DFT results

Crystal	Symmetry	Method	States at Fermi level with spin-orbit coupling [per eV per atom]
In4Sn4Sr3	Immm	r²SCAN	0.37
LaMgSn6	P4/mmm	r²SCAN	0.47
SeTa2Te2	C2/m	r2SCAN+rVV10	0.41
CSnZr6	R-3	r²SCAN	0.90